When Zr<sub>2</sub>Ni<sub>7</sub> (C2/m, no. 12) is calculated with r2SCAN, the Im ε<sub>inter</sub> at ħω = 3 eV is 18 and the Im ε<sub>inter</sub> at ħω = 5 eV is 9.4. When La<sub>2</sub>Pd<sub>2</sub>Pt<sub>6</sub>Sb (Amm2, no. 38) is calculated with r2SCAN, the absolute value of the nuclear quadrupole coupling constant of palladium is 98.1 MHz, the highest-frequency Pd NQR line is 27.2 MHz, the EFG tensor eigenvalue V<sub>zz</sub> for Sb is 4.76 ×10²¹ V/m², the EFG asymmetry (Sb) is 0.46, the absolute value of the nuclear quadrupole coupling constant of antimony is 62.4 MHz and the highest-frequency Sb NQR line is 18.0 MHz. When Ga<sub>17</sub>Al<sub>12</sub> (I-43m, no. 217) is calculated with r2SCAN, the plasma energy is 6.27 eV, the Fermi velocity v<sub>F</sub> (rms) is 7.85 ×10⁵ m/s and the ρ<sub>0λ</sub> product is 10.9 ×10⁻¹⁶ Ω m². We ran r2SCAN on SrPtGe (I4<sub>1</sub>md, no. 109) and found that its R at λ = 450 nm is 48 %, its R at λ = 550 nm is 43 %, its R at λ = 633 nm is 47 % and its R at λ = 650 nm is 48 %.